Computed values

crystal & space group & case & method & average volume per atom [A^3/atom] \\
\hline
Cd3HgZn2Te6 & P3m1 & at 1.5 GPa & PET-MAD-S 1.6 (machine-learned potential) & 31.9 \\
Bi1 Ca1 Mn2 Sb1 & P3m1 & -1.6% strain applied along the [11$\bar{2}$0] axis & LDA & 23.3 \\